AuCoPd₂As₂ [P-4m2] by HISS -> net magnetization 0.41 Bohr magnetons per atom
VO₂ [P6₃/mmc] by r2SCAN-L -> net magnetization 0.25 Bohr magnetons per atom
FeMn₂CoAl₂ [I4/mmm] by HSEsol -> net magnetization 2.02 Bohr magnetons per atom
Rh₂PtCoAl₄ [R-3m] by HSE -> net magnetization 0.23 Bohr magnetons per atom